Formula  Symmetry  Case  Theory  Result
monoclinic Cu$_2$ZnSiTe$_2$S$_2$  C2  Pd-for-Si substitution  the study of a defect (r2SCAN, against HSE06's band edges)  E$_{form}$ (mid-gap Fermi level, growth conditions favoring the defect) 1.98 eV
tetragonal PbS$_2$  I4/mcm  Cu at an interstitial site  the study of a defect (r2SCAN, against HSE06's band edges)  E$_{form}$ (mid-gap Fermi level, growth conditions favoring the defect) 1.41 eV; interstitial formation energy at mid-gap (elemental reference) 0.84 eV
CaMg2As2  P-3m1  Li on Mg's site  the study of a defect (r2SCAN, against HSE06's band edges)  E$_{form}$ (mid-gap Fermi level, growth conditions favoring the defect) -0.30 eV
monoclinic BiAsTe$_3$  P2$_1$/m  Ni-for-As substitution  the study of a defect (r2SCAN+rVV10, against HSE06's band edges)  E$_{form}$ (mid-gap Fermi level, growth conditions favoring the defect) 0.78 eV; defect formation energy E$_f$ (most stable site, E$_F$ at mid-gap, growth conditions favoring the defect) 0.78 eV
tetragonal CdSb$_2$  I4$_1$22  F at an interstitial site  the study of a defect (r2SCAN+rVV10, against HSE06's band edges)  E$_{form}$ (mid-gap Fermi level, growth conditions favoring the defect) 0.70 eV; interstitial formation energy at mid-gap (elemental reference) -3.01 eV
wurtzite InSb  -  Sr-for-In substitution  the study of a defect (r2SCAN+rVV10, against HSE06's band edges)  E$_{form}$ (mid-gap Fermi level, growth conditions favoring the defect) 1.85 eV
pyrochlore Ca$_2$Ta$_2$O$_7$  -  Ag at an interstitial site  the study of a defect (r2SCAN, against HSE06's band edges, with one trapped carrier's self-interaction removed)  E$_{form}$ (mid-gap Fermi level, growth conditions favoring the defect) 3.36 eV; interstitial formation energy at mid-gap (elemental reference) 3.36 eV
monoclinic Ag$_2$CdSiSe$_3$S  Cm  Zn at an interstitial site  the study of a defect (r2SCAN+rVV10, against HSE06's band edges)  E$_{form}$ (mid-gap Fermi level, growth conditions favoring the defect) 2.00 eV; interstitial formation energy at mid-gap (elemental reference) 0.83 eV
tetragonal ordered Ba$_{0.875}$Sr$_{0.125}$TiO$_3$  I4mm  Pd-for-Ti substitution  the study of a defect (r2SCAN, against HSE06's band edges)  E$_{form}$ (mid-gap Fermi level, growth conditions favoring the defect) 0.47 eV
orthorhombic Te$_2$SeO$_7$  Pmn2$_1$  N-for-Se substitution  the study of a defect (r2SCAN+rVV10, against HSE06's band edges, with one trapped carrier's self-interaction removed)  E$_{form}$ (mid-gap Fermi level, growth conditions favoring the defect) 2.48 eV
NaLi2LaBi2  P-3m1  interstitial Co  the study of a defect (r2SCAN+rVV10, against HSE06's band edges)  E$_{form}$ (mid-gap Fermi level, growth conditions favoring the defect) 1.81 eV; interstitial formation energy at mid-gap (elemental reference) 1.81 eV
Sr2Si5N8  Pmn21  interstitial Au  the study of a defect (r2SCAN, against HSE06's band edges)  E$_{form}$ (mid-gap Fermi level, growth conditions favoring the defect) 5.23 eV; interstitial incorporation energy of gold from its elemental phase, with the Fermi level at the centre of the band gap 5.11 eV
monoclinic Lu$_2$Mo$_4$O$_{15}$  P2$_1$/c  Ag at an interstitial site  the study of a defect (r2SCAN, against HSE06's band edges)  E$_{form}$ (mid-gap Fermi level, growth conditions favoring the defect) 0.23 eV; interstitial formation energy at mid-gap (elemental reference) 0.23 eV
La$_3$Al$_5$O$_{12}$ garnet  -  Be at an interstitial site  the study of a defect (r2SCAN, against HSE06's band edges, with one trapped carrier's self-interaction removed)  E$_{form}$ (mid-gap Fermi level, growth conditions favoring the defect) -0.86 eV; interstitial formation energy at mid-gap (elemental reference) -1.50 eV
CuHg2AlSe4  I-4  interstitial I  the study of a defect (r2SCAN, against HSE06's band edges)  E$_{form}$ (mid-gap Fermi level, growth conditions favoring the defect) 2.76 eV; interstitial formation energy at mid-gap (elemental reference) 1.70 eV
Bi2Se3  C2/m  interstitial S  the study of a defect (r2SCAN+rVV10, against HSE06's band edges)  E$_{form}$ (mid-gap Fermi level, growth conditions favoring the defect) 1.50 eV; interstitial formation energy at mid-gap (elemental reference) 0.95 eV